Computed values

Task: estimate the rev-vdW-DF2 result for the band of the O-H stretch of hydrogen-bonded OH bonded to Si (the lower in wavenumber of 2 such; one mode per cell) at the reacting site after the step O-H* + HfCl4 → O-HfCl3* + HCl on alpha-quartz SiO₂(101̄0) carrying 7.6 vicinal silanols per square nanometre (cell area 1.3 nm²) (remark: the product may have lower forms).
Answer: mean bond length ⟨r⟩ of the stretching bonds 0.991 Å

Q: What does r²SCAN+rVV10 give for the band of the symmetric Ge-H stretch of GeH3 bonded to Ge (2 modes per cell) at the reacting site after the step Ge2H6(g) → GeH3* + GeH3* (at two bonded surface atoms (bare Ge and bare Ge)) on Si(110) surface with all other sites capped by H (cell area 1.3 nm²) (remark: the product may have lower forms)?
A: The mean bond length ⟨r⟩ of the stretching bonds is 1.532 Å and the interatomic force constant along the bond axis, from the Cartesian Hessian is 15.5 eV/Å².